Pca2_1 Hf₀.₅Zr₀.₅O₂:(Y,Ga) with 3.12% Y and 3.12% Ga on the cation sublattice and 1.56% charge-compensating V_O on the O sublattice, zero stress, single Hf₁₅Zr₁₅YGaO₆₃ SQS, single domain, axis 1 ∥ long axis, axis 3 ∥ P (fluorite reference) / HSE (remark: not checked against measurements) / piezoelectric constant d33: -1.2 pm/V / piezoelectric constant d31: -3.9 pm/V / piezoelectric constant d32: -1.8 pm/V / piezoelectric constant d15: -3.3 pm/V / piezoelectric constant d24: 7.7 pm/V / piezoelectric constant d33,f of a clamped film (along c): -2.74 pm/V
Hf₀.₅Zr₀.₅O₂ (Pca2₁) doped with Sn at 12.5% of the cation sublattice, zero stress, single Hf₁₄Zr₁₄Sn₄O₆₄ SQS, single domain, axis 1 ∥ long axis, axis 3 ∥ P (fluorite reference) / HSE (remark: not checked against measurements) / piezoelectric constant d33: -4.3 pm/V / piezoelectric constant d31: -15.9 pm/V / piezoelectric constant d32: -0.9 pm/V / piezoelectric constant d15: -9.3 pm/V / piezoelectric constant d24: 4.4 pm/V / piezoelectric constant d33,f of a clamped film (along c): -6.10 pm/V